Simulation summary

orthorhombic ordered AlP<sub>0.25</sub>As<sub>0.75</sub> (Amm2), -2.4% biaxial strain in the (001) plane, other dimensions held by GGA-PBEsol => strain energy E<sub>s</sub> 14.47 meV per atom, avg. in-plane stress (+ = tension) -4.512 GPa
tetragonal SnCSi<sub>6</sub> (P-42m), +0.75% uniaxial strain along [001] by GGA-PBE => strain energy E<sub>s</sub> 0.350 meV per atom, axial stress under uniaxial loading (tensile positive) 0.793 GPa
orthorhombic ordered Sn<sub>0.5</sub>Ge<sub>0.5</sub> (I2<sub>1</sub>2<sub>1</sub>2<sub>1</sub>), -2.4% biaxial strain in the (001) plane by GFN1-xTB (tight binding) => strain energy E<sub>s</sub> 7.823 meV per atom, avg. in-plane stress (+ = tension) -1.860 GPa
orthorhombic KLaRu<sub>2</sub>O<sub>6</sub> (Amm2), +3.6% biaxial strain in the (001) plane by GGA-PBE => strain energy E<sub>s</sub> 30.57 meV per atom, avg. in-plane stress (+ = tension) 10.76 GPa
rhombohedral WTi<sub>4</sub>C<sub>5</sub> (R-3m), +1.2% uniaxial strain along [0001] by PET-OMat-S (machine-learned potential) => strain energy E<sub>s</sub> 1.762 meV per atom, axial stress under uniaxial loading (tensile positive) 4.711 GPa
orthorhombic HfZrTiN<sub>3</sub> (Imm2), -0.8% biaxial strain in the (001) plane by PET-MAD-S 1.6 (machine-learned potential) => strain energy E<sub>s</sub> 2.021 meV per atom, avg. in-plane stress (+ = tension) -3.646 GPa
monoclinic FeNbSe<sub>4</sub> (Cm), -1% biaxial strain in the (100) plane by r²SCAN (remark: doubtful: it includes the strain energy of another functional's geometry) => strain energy E<sub>s</sub> 8.860 meV per atom
trigonal InBNSb (P3m1), +2.4% biaxial strain in the (0001) plane by PET-MAD-S 1.6 (machine-learned potential) => strain energy E<sub>s</sub> 13.49 meV per atom, avg. in-plane stress (+ = tension) 4.933 GPa
trigonal ordered In<sub>0.5</sub>Ga<sub>0.5</sub>N (P3m1), +2% biaxial strain in the (10-10) plane, other dimensions held by GFN1-xTB (tight binding) => strain energy E<sub>s</sub> 7.333 meV per atom, avg. in-plane stress (+ = tension) 3.789 GPa
cubic Mg<sub>3</sub>Pd<sub>3</sub>As<sub>4</sub> (P-43m), -0.8% uniaxial strain along [111] by MACE-MPA-0 (machine-learned potential) => strain energy E<sub>s</sub> -0.020 meV per atom, axial stress under uniaxial loading (tensile positive) -0.068 GPa
triclinic In<sub>3</sub>As<sub>2</sub>Sb (P1), +2.25% biaxial strain in the (010) plane, other dimensions held by PET-OMat-S+D3(BJ) (machine-learned potential) => strain energy E<sub>s</sub> 10.51 meV per atom, avg. in-plane stress (+ = tension) 2.309 GPa
orthorhombic MnS<sub>2</sub> (Pnnm), -1.5% uniaxial strain along [100] by SevenNet-l3i5 (machine-learned potential) => strain energy E<sub>s</sub> 1.610 meV per atom, axial stress under uniaxial loading (tensile positive) -2.410 GPa